Simulation summary

Calculations on the (100) Zn2Sn2GeO8 surface (C2/m) (10.4 Å thick layer) with AM05 yield a computed minimum direct energy gap of 2.115 eV.
Calculations on Hf substituting for Y in Ca2YAu3 (C2/m) (1 in 4) with HSE06 hybrid DFT yield a N(E) within ~0.4 eV of E_F of 0.494 states/eV per atom.
With mBEEF, we obtain for a lanthanum-on-strontium substitution (4-fold site) in intermetallic Sr5Ag3 (Fmmm) (1 in every 20 substituted) (remark: doubtful: it includes the strain energy of another functional's geometry) a ΔE_sub of 0.30 eV.
Calculations on MgCd3Se2Te2 (Cm) with r2SCAN meta-GGA yield a mean atomic volume of 31.3 Å³ per atom.